Computed values

Ag12 Ba2 Sb7 [P$\bar{3}$, No. 147]; r2SCAN; occupation n_5p per Sb atom: 4.1; barycentre of the filled part of the Sb 5p band referenced to the Fermi energy: -2.72 eV
Br6 Sr1 Tl4 [R$\bar{3}$c, No. 167]; r2SCAN+rVV10; occupation n_6s per Tl atom: 2.0; centre of gravity of the occupied Tl 6s states with respect to the top of the valence band: -3.64 eV; occupation n_6p per Tl atom: 0.8; occupation n_4p per Br atom: 5.5; centre of gravity of the occupied Br 4p states with respect to the top of the valence band: -1.58 eV